2H-tungsten(IV) sulfide, carbon-on-sulfur substitution complexed with a vacant tungsten site (C_S–Va_W), 2H, exp. lattice, Q = 0, C1 point symmetry; hybrid DFT (HSE06); average distance between the defect C atom and 3 neighboring S atoms 1.788 Å